First-principles data

When a SiC<sub>2</sub>N<sub>4</sub>(100) (Pn-3m)/HgCdO<sub>2</sub>(100) (C2/m) junction is calculated with r2SCAN+rVV10, the work of separation is 1.46 J/m², the shortest distance across is 1.66 Å and the interface dipole is 1.89 eV. When Pm-3m TmTl(110) on Cmcm NiB(111) is calculated with r2SCAN+rVV10, the work of separation is 2.95 J/m², the shortest distance across is 2.43 Å and the contact potential is -1.50 eV.